Calculated properties

MoRu [P-6m2], (11-20) surface, 5.5 Å film by PBEsol => E_vac − E_F 4.43 eV
AuGa2 [Fm-3m], (111) surface, 7.2 Å film by PBE+D3(BJ) (remark: doubtful: it includes the strain energy of another functional's geometry) => E_surf 0.96 J m-2